Calculated properties

PBEsol on HSE06 geometries predicts that La on Al's site next to interstitial Cu in α-Al2O3 [R-3c] (charge 0, spin 1/2, about C1 symmetry, nucleus: Al with 6 O at 1.77 to 2.11 Å, 4.08 Å from the atom with the most spin) (remark: this charge is never the stable one) has an e²qQ/h of ²⁷Al of -14.8 MHz and a Voronoi spin population of the atom of 0.007 electrons.
HSE06 gives Mn on Al's site in wurtzite AlN [P63mc] (charge +1, spin 3/2, about Cs symmetry, nucleus: Al with 4 N at 1.87 to 1.95 Å, 3.08 Å from the atom with the most spin) an e²qQ/h of ²⁷Al of 7.53 MHz, an EFG asymmetry (Vxx − Vyy)/Vzz of 0.03, a Voronoi spin population of the atom of 0.004 electrons, a s-projected spin magnetization within the atom's PAW sphere of 0.002 electrons and a net p-electron spin within the atom's projector augmented-wave sphere of 0.002 electrons.